| crystal | space group | method | remark | result |
|---|---|---|---|---|
| WScGe2 | P21/m | DFT (r2SCAN) | - | site magnetic moment (max.) 0.40 μB; magnetization 0.00 T; absolute value of the spin polarization at EF 0.00 %; lowest energy among non-FM spin configurations, referenced to FM -6 meV per magnetic atom |
| UCo2B | Cmcm | DFT (r2SCAN) | - | site magnetic moment (max.) 1.12 μB; magnetization 0.19 T; absolute value of the spin polarization at EF 35 %; lowest energy among non-FM spin configurations, referenced to FM 9 meV per magnetic atom |
| NbRuGaO6 | Pnc2 | DFT (r2SCAN) | - | site magnetic moment (max.) 1.06 μB; magnetization 0.00 T; lowest energy among non-FM spin configurations, referenced to FM -2 meV per magnetic atom |
| Li24MnO15 | P-1 | hybrid DFT (HSE06) | - | site magnetic moment (max.) 2.63 μB; magnetization 0.00 T; lowest energy among non-FM spin configurations, referenced to FM -8 meV per magnetic atom |
| Fe7Nb3Zr2 | P-3m1 | DFT-PBEsol | - | site magnetic moment (max.) 1.72 μB; magnetization 0.00 T; absolute value of the spin polarization at EF 0.00 %; lowest energy among non-FM spin configurations, referenced to FM -14 meV per magnetic atom |
| MoCrYN4 | P4122 | DFT (r2SCAN) | - | site magnetic moment (max.) 2.33 μB; magnetization 0.00 T; lowest energy among non-FM spin configurations, referenced to FM -45 meV per magnetic atom |
| CoZnGa | Pmmm | DFT (r2SCAN) | - | site magnetic moment (max.) 1.05 μB; magnetization 0.00 T; absolute value of the spin polarization at EF 0.00 %; lowest energy among non-FM spin configurations, referenced to FM -36.2 meV per magnetic atom |
| Mn2Mg3O5 | R-3m | r2SCAN+U | - | site magnetic moment (max.) 4.23 μB; magnetization 0.00 T; lowest energy among non-FM spin configurations, referenced to FM -47 meV per magnetic atom |
| AgCuPd4Ni2 | P4/mmm | DFT (r2SCAN) | - | site magnetic moment (max.) 1.12 μB; magnetization 0.31 T; absolute value of the spin polarization at EF 53 %; lowest energy among non-FM spin configurations, referenced to FM 4 meV per magnetic atom |
| NbLa2O4 | Cm | DFT (r2SCAN) | the magnetic order is undecided | site magnetic moment (max.) 0.10 μB; magnetization 0.02 T; absolute value of the spin polarization at EF 23 % |
| CuCs2O2 | P6/mmm | r2SCAN+U+rVV10 | - | site magnetic moment (max.) 0.49 μB; magnetization 0.00 T; absolute value of the spin polarization at EF 0.00 %; lowest energy among non-FM spin configurations, referenced to FM -26 meV per magnetic atom |
| TiCr2AlN4 | P3m1 | DFT (r2SCAN) | - | site magnetic moment (max.) 2.63 μB; magnetization 0.01 T; absolute value of the spin polarization at EF 24 %; lowest energy among non-FM spin configurations, referenced to FM -224 meV per magnetic atom |
| Sn3Hf5Ba | I4/mmm | DFT (r2SCAN) | the magnetic order is undecided | site magnetic moment (max.) 0.33 μB; magnetization 0.09 T; absolute value of the spin polarization at EF 4 %; lowest energy among non-FM spin configurations, referenced to FM 0.0 meV per magnetic atom |
| CoIn2 | Fddd | DFT (r2SCAN) | the magnetic order is undecided | site magnetic moment (max.) 1.52 μB; magnetization 0.00 T; absolute value of the spin polarization at EF 0.00 %; lowest energy among non-FM spin configurations, referenced to FM -9 meV per magnetic atom |
| Co3NiSn2 | P21/m | DFT (r2SCAN) | - | site magnetic moment (max.) 1.71 μB; magnetization 0.00 T; absolute value of the spin polarization at EF 0.00 %; lowest energy among non-FM spin configurations, referenced to FM -12 meV per magnetic atom |
| NbTi2Na2Te5 | Pmm2 | DFT (r2SCAN) | - | site magnetic moment (max.) 1.16 μB; magnetization 0.00 T; absolute value of the spin polarization at EF 0.00 %; lowest energy among non-FM spin configurations, referenced to FM -13 meV per magnetic atom |
| TcClF3 | P21 | r2SCAN+rVV10 | - | site magnetic moment (max.) 1.49 μB; magnetization 0.00 T; lowest energy among non-FM spin configurations, referenced to FM -49 meV per magnetic atom |
| NbCoAs2 | Pnma | r2SCAN+rVV10 | - | site magnetic moment (max.) 0.16 μB; magnetization 0.03 T; absolute value of the spin polarization at EF 5 % |
| NbNi2O5 | Pbca | r2SCAN+U | - | site magnetic moment (max.) 1.66 μB; magnetization 0.00 T; lowest energy among non-FM spin configurations, referenced to FM -21 meV per magnetic atom |
| La7B | P2/m | DFT (r2SCAN) | the magnetic order is undecided | site magnetic moment (max.) 0.14 μB; magnetization 0.00 T; absolute value of the spin polarization at EF 0.00 %; lowest energy among non-FM spin configurations, referenced to FM -3 meV per magnetic atom |
| IrPdLa2O6 | C2/c | DFT (r2SCAN) | - | site magnetic moment (max.) 0.43 μB; magnetization 0.00 T; lowest energy among non-FM spin configurations, referenced to FM -14 meV per magnetic atom |
| MnCu2Te2 | P-3m1 | DFT (r2SCAN) | - | site magnetic moment (max.) 4.43 μB; magnetization 0.00 T; lowest energy among non-FM spin configurations, referenced to FM -17.4 meV per magnetic atom |
| Al8Fe7 | P4/mmm | DFT (r2SCAN) | - | site magnetic moment (max.) 2.27 μB; magnetization 0.09 T; absolute value of the spin polarization at EF 4 % |
| AgMo(PO4)F2 | P212121 | r2SCAN+rVV10 | - | site magnetic moment (max.) 1.06 μB; magnetization 0.21 T; lowest energy among non-FM spin configurations, referenced to FM 5 meV per magnetic atom |
| Bi3RhCo2 | P63/mcm | r2SCAN+rVV10 | - | site magnetic moment (max.) 1.55 μB; magnetization 0.26 T; absolute value of the spin polarization at EF 8 %; lowest energy among non-FM spin configurations, referenced to FM 43 meV per magnetic atom |
| OsSb2O7 | Pc | r2SCAN+rVV10 | - | site magnetic moment (max.) 0.44 μB; magnetization 0.00 T; absolute value of the spin polarization at EF 0.00 %; lowest energy among non-FM spin configurations, referenced to FM -13 meV per magnetic atom |
| YMnO5B | P-1 | r2SCAN+U | - | site magnetic moment (max.) 2.55 μB; magnetization 0.00 T; lowest energy among non-FM spin configurations, referenced to FM -16 meV per magnetic atom |
| Ru2TiO6 | Pnnm | r2SCAN+U | - | site magnetic moment (max.) 0.94 μB; magnetization 0.00 T; lowest energy among non-FM spin configurations, referenced to FM -81 meV per magnetic atom |
| WFe4Ba3Rb2O13 | P63mc | r2SCANh | the magnetic order is undecided | site magnetic moment (max.) 3.88 μB; magnetization 0.00 T; lowest energy among non-FM spin configurations, referenced to FM -343 meV per magnetic atom |
| HfCo2O6 | P-31m | DFT (r2SCAN) | - | site magnetic moment (max.) 0.58 μB; magnetization 0.26 T; absolute value of the spin polarization at EF 100 %; lowest energy among non-FM spin configurations, referenced to FM 25 meV per magnetic atom |
| WIrO5 | Pmmm | r2SCAN+rVV10 | the magnetic order is undecided | site magnetic moment (max.) 0.13 μB; magnetization 0.04 T; absolute value of the spin polarization at EF 5 %; lowest energy among non-FM spin configurations, referenced to FM -3 meV per magnetic atom |
| LaCr3 | P4/nmm | DFT (r2SCAN) | the magnetic order is undecided | site magnetic moment (max.) 3.42 μB; magnetization 0.08 T; absolute value of the spin polarization at EF 44 % |